First-principles data

formula  symmetry  system  method  remark  result
InGaZnO4 in the amorphous phase  -  Zn atom (bonded to 3 O; to 4 O without the defect; 2.50 Å from the defect) at an O vacancy (charge 0; the missing O was bonded to 2 In, 1 Ga and 1 Zn; nearest metals Ga at 1.4 Å, In at 2.0 Å, Zn at 2.5 Å, In at 2.7 Å and Zn at 3.2 Å)  LAK on r²SCAN geometries  such values missed their lab check; a learned potential made the glass  electric quadrupole interaction constant C_Q(⁶⁷Zn) 46.5 MHz
one Ar atom on free-standing graphene with a divacancy whose 4 rim atoms are replaced by N  -  -  transition-state theory on r²SCAN+rVV10  not checked against measurements; rough, by a factor of ten or more; no tunnelling  log₁₀ of the per-pore translocation rate in s⁻¹ from gas at 25 °C and 1 bar -104.8; common logarithm of the kinetic prefactor in s⁻¹ for transmission through one opening from gas at 1 bar and 25 °C 5.3; log₁₀ of the per-pore translocation rate in s⁻¹ from gas at 400 °C and 1 bar -43.2; common logarithm of the kinetic prefactor in s⁻¹ for transmission through one opening from gas at 1 bar and 400 °C 5.5
cleavage of hydrogen from surface-bound CNH2, with CNH and H both staying adsorbed, on θ-CuAl2(001) terminated by aluminum  -  -  rev-vdW-DF2  not checked against measurements  reaction energy relative to isolated adsorbed species, without coadsorbate interactions 0.07 eV
oxygen-containing Σ = 7 (321)[-111] symmetrical tilt boundary in body-centred cubic W  -  interstitial, 1.06 solute atoms per nm²  r²SCAN  -  minimum O-W distance 2.03 angstrom; QTAIM (Bader) atomic charge of the O solute -1.26 e; GB expansion along the plane normal, referenced to the clean GB 0.08 angstrom
the gas-phase reaction Sn(OEt)4 → SnH(OEt)3 + MeCHO  -  -  transition-state theory on PBE0-D3(BJ)  not checked against measurements  log10 of the high-pressure-limit rate constant in s⁻¹ at 200 °C -7.5; log10 of the high-pressure-limit rate constant in s⁻¹ at 300 °C -3.8; log10 of the high-pressure-limit rate constant in s⁻¹ at 400 °C -1.2
trimolybdenum silicide  #223  point defect B_i  RPBE  not checked against measurements  relative formation energy of B (most stable site = 0) under extreme Mo-rich conditions, at which a native defect forms at no energy cost 3.24 eV; relative formation energy of B (most stable site = 0) under extreme Si-rich conditions, at which a native defect forms at no energy cost 1.55 eV; defect formation energy relative to the lowest-energy B site, with chemical potentials halfway between their extremes 1.94 eV
Ti vacancy in a stack of monoclinic HfO2(001) between Ti3AlC(001) electrodes  -  4.1 Å inside the electrode from interface 1, at a site bonded to 4 Al + 2 C, 7.5×10¹³ per cm²  HSE06  one site in one model; run without spin; a hybrid's energy for a metal is a doubtful reference; not checked against measurements  formation energy at the electrode's Fermi level (against hcp Ti) 3.37 eV
an O vacancy with added 2 H near the interface of amorphous HfO2 on amorphous In2O3  -  2.4 Å into the amorphous In2O3 from interface 1  r²SCAN  one site in one model; one charge is only metastable; the glass itself may hold the carrier; the passivant doesn't stay bonded at the defect; a nearby site is lower; a lower state of another sort isn't counted; the same calculation in HSE06 missed its lab check  (+4/+2) charge transition level above the VBM of amorphous In2O3 1.43 eV
HBr adsorbed on bare bixbyite-structured In2O3(111)  -  coverage 0.56 per nm², reacted: split into Br (on In) and H (on O), 1 Br-H bond opened  HSE06-D3//r²SCAN+rVV10  not checked against measurements; other products may be lower  reactive adsorption energy relative to the gas-phase molecule (negative = exothermic) -3.10 eV
InY3C  #221  r2SCAN structure  r²SCAN + SOC + Boltzmann transport with a constant mean free path  the same calculation in r2SCAN missed its lab check; its Fermi surface is small, so slight doping could change this greatly  295 K Hall concentration (unsigned, from the mean Hall coefficient) 0.0292 ×10²² cm⁻³; Hall mobility at 295 K divided by the mean free path in nm 7.20 cm²/Vs
amorphous Si3N4 with 4.3 F and 4.3 NH per nm²  -  MoCl5 adsorbed, 1.16 nm² cell  transition-state theory on r²SCAN+rVV10  not checked against measurements; one patch of a glass that a learned potential made; the slab has a lower form  k_B T² d ln k_des/dT for molecular desorption at 250 °C 0.87 eV; log10(A_des / s⁻¹) for molecular desorption at 250 °C 17.6; log10 k_des (k_des in s⁻¹) for desorption of the intact molecule at 150 °C 7.2; log10 k_des (k_des in s⁻¹) for desorption of the intact molecule at 250 °C 9.2; log10 k_des (k_des in s⁻¹) for desorption of the intact molecule at 350 °C 10.5; log10 k_des (k_des in s⁻¹) for desorption of the intact molecule at 450 °C 11.5
Si–N bond cleavage in SiH3–NHSiH3 (cluster model of H-rich nitride or polysilazane) by HF in aqueous solution  -  3 further explicit waters, etchant at 1 mol/L, associative path  r²SCAN-D4/SMD//B3LYP-D4  this method missed its lab check; the change with temperature is unreliable; ωB97M-V's Si-N barriers are far below those from measured etch rates  log₁₀(k_TST/s⁻¹) per bond (80 °C, [etchant] = 1 M) 3.1
the first intermediate in the aqueous cleavage of the Sc-O bond of Sc(OH)F(H2O)-OSc(OH)2(H2O) (a cluster model of Sc2O3) by H3PO4  -  3 further explicit waters, etchant at 1 mol/L, a path on which the metal first binds the new group; at this point: with the bond whole and a new group other than water on the metal  B3LYP-D4/C-PCM  -  d(Sc–O) for the bond to the leaving group 2.138 angstrom
CH2C⁺ + F + 2e⁻ channel in electron ionization of gas-phase CH2=CF  -  parent molecule: 1-fluorovinyl radical  PBE0-D3(BJ)//ωB97X-D3(BJ)  not checked against measurements  thermochemical reaction threshold ΔE(0 K) 15.33 eV
ferroelectric orthorhombic (Pca2_1) Hf0.5Zr0.5O2 with 1.56% uncompensated oxygen vacancies (per O site)  -  (001) film at -2% biaxial strain, one quasi-random Hf16Zr16O63 cell, uniform polarization reversal with oxygen crossing the cation planes, through Pbcm  LDA  the same calculation in r2SCAN+rVV10 missed its lab check; real films switch at far lower fields  E_c (intrinsic, max. path slope, forward) 19.6 MV/cm; intrinsic E_c from the steepest slope of the path (backward) 19.9 MV/cm
gaseous GeH2F  -  name: fluorogermyl radical  B2GP-PLYP-D3(BJ)//ωB97X-D3(BJ)  not checked against measurements  IP_vert 9.29 eV; adiabatic IP 8.21 eV; electron affinity at the fixed neutral geometry 1.28 eV; adiabatic electron affinity EA_ad 1.96 eV; anion vertical electron detachment energy (VEDE) 2.51 eV